Simulation summary

According to r²SCAN, YNi2B2C [I4/mmm] has a density of 6.18 g/cm³, a cohesive energy of 6.13 eV/atom and a states at Fermi level of 0.55 per eV per atom.
According to r²SCAN+rVV10, delafossite CuInO₂ [R-3m] has a density of 6.44 g/cm³, an energy above competing phases of 32 meV/atom and a cohesive energy of 4.46 eV/atom.
According to r²SCAN+rVV10, antifluorite Rb₂O has a density of 4.14 g/cm³, an energy above competing phases of -153 meV/atom and a cohesive energy of 2.63 eV/atom. Experimentally, Rb2O (Fm-3m) has a density of 4 g/cm³ (cubic, 298 K) and a cohesive energy of 2.569 eV per atom (cubic, 0 K).
According to r²SCAN, LaAuPb [F-43m] has a density of 10.30 g/cm³, an energy above competing phases of -95 meV/atom, a cohesive energy of 4.27 eV/atom and a states at Fermi level of 0.01 per eV per atom.
At the r²SCAN level, Pr₂InGaO₆ [R-3] shows a density of 7.32 g/cm³ and an energy above competing phases of 43 meV/atom.
According to r²SCAN, Au [Im-3m] (no spin) has a density of 18.55 g/cm³, a cohesive energy of 3.37 eV/atom and a states at Fermi level of 0.268 per eV per atom. Measurements on Au (Fm-3m) find a density of 19.3 g/cm³ (pure) and a cohesive energy of 3.81 eV per atom (heat of sublimation).
At the r²SCAN level, CdSO4 [P6222] shows a density of 4.10 g/cm³ and a cohesive energy of 4.07 eV/atom. As measured, CdSO4 (Pmn21) has a density of 4.69 g/cm³ (293 K).
At the r²SCAN level, chalcopyrite CuAlS₂ shows a density of 3.50 g/cm³, an energy above competing phases of -80 meV/atom and a cohesive energy of 4.32 eV/atom. Experiment gives it a density of 3.47 g/cm³ (chalcopyrite).
At the r²SCAN level, La3Hf5Be12 [R-3m] shows a density of 7.14 g/cm³, an energy above competing phases of 58 meV/atom, a cohesive energy of 4.58 eV/atom and a states at Fermi level of 0.60 per eV per atom.
According to r²SCAN, Na₂UP₂ [P-3m1] has a density of 4.92 g/cm³, an energy above competing phases of 20 meV/atom, a cohesive energy of 3.69 eV/atom and a states at Fermi level of 0.48 per eV per atom.
According to GGA-PBEsol, BaLaCuO₄ [I4mm] has a density of 7.00 g/cm³ and a states at Fermi level of 0.04 per eV per atom.
At the GGA-PBE level, cubic BiO₂ shows a density of 9.52 g/cm³, an energy above competing phases of 161 meV/atom, a cohesive energy of 3.77 eV/atom and a states at Fermi level of 0.77 per eV per atom.
At the GGA-PBEsol level, Tm₂Ni₄InGa [Pmm2] shows a density of 9.82 g/cm³ and a states at Fermi level of 0.57 per eV per atom.
According to r²SCAN+rVV10, Rb2ZrO3 [C2/m] has a density of 5.12 g/cm³, an energy above competing phases of 74 meV/atom and a cohesive energy of 5.34 eV/atom.
According to r²SCAN, TlBaPbF₅ [Ama2] has a density of 6.35 g/cm³, an energy above competing phases of 39 meV/atom and a cohesive energy of 4.38 eV/atom.
According to r²SCAN, LiEuF₃ [Pm-3m] has a density of 6.43 g/cm³, an energy above competing phases of 36 meV/atom and a cohesive energy of 4.97 eV/atom.